First-principles data

Within SCAN, In5GaP6 in P3m1, no. 156 (-0.75% uniaxial strain along [0001]) is found to have a mean electron effective mass of 0.11 electron masses. Within revPBE, Pb2AlBiO6 in Fm-3m, no. 225 (at 12 GPa) is found to have a mean electron effective mass of 0.24 electron masses. Mo2Se3Te in P3m1, no. 156 (-1.2% biaxial strain in the (0001) plane) was studied in GLLB-SC, where its mean electron effective mass equals 0.48 electron masses. TiGeSi2O8 in P3m1 was studied in r²SCAN (remark: doubtful), where its mean electron effective mass equals 4.88 electron masses. α-GeS (+2.4% biaxial strain in the (100) plane) was studied in DFT-LDA, where its mean electron effective mass equals 0.26 electron masses. Within vdW-DF-C09, Ta3VS10 in Pm, no. 6 is found to have a mean electron effective mass of 0.94 electron masses. ScIn3Ga2N6 in Cm, no. 8 was studied in SCAN, where its mean electron effective mass equals 0.14 electron masses. Ga2PAs in P3m1, no. 156 was studied in DFT-LDA, where its mean electron effective mass equals 0.17 electron masses. KYO2 in R-3m (on the lattice of KBiO2) was studied in GGA-PBEsol, where its mean electron effective mass equals 0.43 electron masses. Within mBJ, MgTiO3 in I4/mcm, no. 140 (remark: doubtful) is found to have a mean electron effective mass of 1.01 electron masses. Within revPBE, α-SnS in Pnma, no. 62 (+1% uniaxial strain along [001], other dimensions held) is found to have a mean electron effective mass of 0.20 electron masses. As measured, unstrained SnS (Pnma) has an electron mass of 0.45 m_e (density-of-states, approximate). Within GFN1-xTB (tight binding), WMo3Se8 in Imm2, no. 44 (+0.8% biaxial strain in the (010) plane) is found to have a mean electron effective mass of 0.90 electron masses. InAl3As4 in P-43m, no. 215 was studied in GLLB-SC, where its mean electron effective mass equals 0.14 electron masses. cubic double perovskite Ba2ZnWO6 (+1.2% uniaxial strain along [110]) was studied in GGA-PBEsol (remark: doubtful), where its mean electron effective mass equals 1.43 electron masses. Within PBEsol+D3, Mg3Zn5O8 in Pm, no. 6 (remark: doubtful: the differences between the cells may be largely numerical noise or rounding) is found to have a mean electron effective mass of 0.24 electron masses. Ge3Si3N8 in R3, no. 146 was studied in optB88-vdW, where its mean electron effective mass equals 0.34 electron masses.